{"formula": "amorphous In-Ga-Zn-O (In:Ga:Zn = 3:1:2)", "case": "Zn atom (bonded to 5 O; to 4 O without the defect; 3.78 Å from the defect) at interstitial H (charge -1; as H on metal; nearest metals Ga at 1.6 Å, Zn at 2.1 Å, In at 3.1 Å, Zn at 3.2 Å and In at 3.3 Å)", "xc": "DFT (r2SCAN)", "remark": "such values missed their lab check; a learned potential made the glass; usually not the lowest form at this charge; includes a lasting rearrangement of the glass", "nuclear quadrupole coupling constant C_Q of ⁶⁷Zn [MHz]": 23.5, "EFG tensor asymmetry": 0.67}
{"formula": "InGaZnO4 with an amorphous structure", "case": "Zn atom (bonded to 4 O; 3.81 Å from the defect) at an O vacancy (charge +2; the missing O was bonded to 1 Ga and 2 Zn; nearest metals Zn at 2.0 Å, Zn at 2.0 Å, Ga at 2.6 Å, Ga at 2.9 Å and In at 3.7 Å)", "xc": "HSE06 on r2SCAN geometries", "remark": "such values missed their lab check; a learned potential made the glass; includes a lasting rearrangement of the glass", "nuclear quadrupole coupling constant C_Q of ⁶⁷Zn [MHz]": -27.0}
{"formula": "a-In-Zn-O (cation ratio In:Zn = 1:1)", "case": "Zn atom (bonded to 4 O; 3.84 Å from the defect) at an O vacancy holding two H (charge +2; as one H on metal and a hydroxyl; the missing O was bonded to 2 In and 1 Zn; nearest metals Zn at 1.9 Å, In at 2.0 Å, In at 2.3 Å, In at 3.2 Å and In at 3.4 Å)", "xc": "LAK on r2SCAN geometries", "remark": "such values missed their lab check; a learned potential made the glass", "nuclear quadrupole coupling constant C_Q of ⁶⁷Zn [MHz]": 24.8}
{"formula": "amorphous In-Ga-Zn-O (In:Ga:Zn = 2:1:3)", "case": "Zn atom (bonded to 4 O at 1.91 to 2.03 Å), quenched, defect-free, sample ID 1", "xc": "DFT (r2SCAN)", "remark": "such values missed their lab check; a learned potential made the glass", "nuclear quadrupole coupling constant C_Q of ⁶⁷Zn [MHz]": 23.6, "EFG tensor asymmetry": 0.53}
{"formula": "amorphous In-Ga-Zn-O (In:Ga:Zn = 5:1:6)", "case": "Zn atom (bonded to 4 O at 1.89 to 2.09 Å), quenched, defect-free, sample ID 3", "xc": "LAK on r2SCAN geometries", "remark": "such values missed their lab check; a learned potential made the glass", "nuclear quadrupole coupling constant C_Q of ⁶⁷Zn [MHz]": 21.2}
{"formula": "amorphous In-Ga-Zn-O (In:Ga:Zn = 1:1:2)", "case": "Zn atom (bonded to 4 O at 1.95 to 2.03 Å), quenched, defect-free, sample ID 4", "xc": "r2SCAN with semicore states", "remark": "such values missed their lab check; a learned potential made the glass", "nuclear quadrupole coupling constant C_Q of ⁶⁷Zn [MHz]": 13.2}
{"formula": "amorphous In-Ga-Zn-O (In:Ga:Zn = 2:1:2)", "case": "Zn atom (bonded to 4 O; 3.73 Å from the defect) at interstitial H (charge +1; as a hydroxyl; nearest metals Zn at 2.4 Å, Zn at 2.5 Å, In at 2.8 Å, Ga at 3.0 Å and In at 3.1 Å)", "xc": "DFT (r2SCAN)", "remark": "such values missed their lab check; a learned potential made the glass", "nuclear quadrupole coupling constant C_Q of ⁶⁷Zn [MHz]": -22.2, "EFG tensor asymmetry": 0.77}
{"formula": "amorphous In-Zn oxide (In:Zn = 1:5)", "case": "Zn atom (bonded to 4 O; 3.38 Å from the defect) at an O vacancy holding one H (charge -1; as H on metal; the missing O was bonded to 4 Zn; nearest metals Zn at 1.8 Å, Zn at 1.9 Å, Zn at 2.4 Å, Zn at 2.6 Å and Zn at 3.2 Å)", "xc": "DFT (r2SCAN)", "remark": "such values missed their lab check; a learned potential made the glass; it may ionize in a larger cell; metals trap two of the electrons, and in HSE06 such forms are almost never as stable as charge +1", "nuclear quadrupole coupling constant C_Q of ⁶⁷Zn [MHz]": -17.0, "EFG tensor asymmetry": 0.68}
{"formula": "amorphous In-Ga-Zn-O (In:Ga:Zn = 1:3:6)", "case": "Zn atom (bonded to 4 O at 1.94 to 2.05 Å), quenched, defect-free, sample ID 4", "xc": "DFT (r2SCAN)", "remark": "such values missed their lab check; a learned potential made the glass", "nuclear quadrupole coupling constant C_Q of ⁶⁷Zn [MHz]": 17.2, "EFG tensor asymmetry": 0.55}
{"formula": "amorphous In-Ga-Zn oxide (In:Ga:Zn = 2:1:1)", "case": "Zn atom (bonded to 5 O; to 4 O without the defect; 3.57 Å from the defect) at an O vacancy (charge 0; the missing O was bonded to 2 In and 2 Zn; nearest metals Zn at 1.6 Å, In at 1.9 Å, In at 2.2 Å, Zn at 2.4 Å and In at 3.5 Å)", "xc": "LAK on r2SCAN geometries", "remark": "such values missed their lab check; a learned potential made the glass", "nuclear quadrupole coupling constant C_Q of ⁶⁷Zn [MHz]": 14.0}
{"formula": "amorphous In-Ga-Zn-O (In:Ga:Zn = 2:2:1)", "case": "Zn atom (bonded to 5 O; 2.55 Å from the defect) at interstitial H (charge +1; as a hydroxyl; nearest metals Ga at 2.4 Å, Zn at 2.5 Å, Ga at 2.5 Å, Ga at 2.8 Å and In at 2.9 Å)", "xc": "DFT (r2SCAN)", "remark": "such values missed their lab check; a learned potential made the glass; includes a lasting rearrangement of the glass", "nuclear quadrupole coupling constant C_Q of ⁶⁷Zn [MHz]": 15.1, "EFG tensor asymmetry": 0.35}
{"formula": "a-In-Zn-O (cation ratio In:Zn = 1:3)", "case": "Zn atom (neighbours O at 1.95, 1.98 and 1.99 Å; H at 1.64 Å; nearest metal Zn at 2.77 Å; 1.64 Å from the defect) at an O vacancy holding two H (charge 0; as two H on metals; the missing O was bonded to 1 In and 3 Zn; nearest metals Zn at 1.9 Å, Zn at 2.1 Å, Zn at 2.2 Å, In at 2.3 Å and Zn at 3.0 Å)", "xc": "LAK on r2SCAN geometries", "remark": "such values missed their lab check; a learned potential made the glass", "nuclear quadrupole coupling constant C_Q of ⁶⁷Zn [MHz]": -14.4, "EFG tensor asymmetry": 0.24}